Calculated properties

r2SCAN+rVV10 predicts that RuAu3P3 [Pmn21] has a ρ_calc of 11.38 g/cm^3, an E_compound − E_competing phases of 194 meV atom⁻¹, an E_coh per atom of 4.27 eV/atom and a DOS at the Fermi level of 0.33 per eV per atom.